Computed values

Compound, Space group, Method, Remark, ΔEf [eV per atom]
Sr3CaRu2O9, #14, TM, not the ground state; doubtful: it includes the strain energy of another functional's geometry, -2.21
Ba2SrIn2As2P2, #8, PBEsol, -, -0.83
CaCoSi, #129, PBEsol, -, -0.58
SrLaAu3, #63, HSE06, doubtful: it includes the strain energy of another functional's geometry, -0.76
InGaSbAlAs4, #82, TM, doubtful: it includes the strain energy of another functional's geometry, -0.01
MgCdSSe, #8, PET-OMAD-S (machine-learned potential), -, -0.95
CdHg3BeSTe4, Pm, r2SCAN+SOC, doubtful: it includes the strain energy of another functional's geometry, -0.28
Ca3ScNBiSb, #15, PBEsol, -, -1.18
ZrAu2Al, #194, PBEsol, -, -0.61
Zr6C5O, C2/m, TM, doubtful: it includes the strain energy of another functional's geometry, -1.35
Hf3Zr3Ga2O2, Cm, SOGGA, -, -1.42
V2AlN, P63/mmc, r2SCAN+D3(BJ), -, -0.91
Y3Rh2Ag, #123, PBEsol, -, -0.66
CuAgB2S4, #82, r2SCAN, -, -0.37
Hf3TiS2Se6, #5, rev-vdW-DF2, -, -1.37
Ba5SrLu4O10Te2, #107, MACE-MPA-0 (machine-learned potential), -, -3.05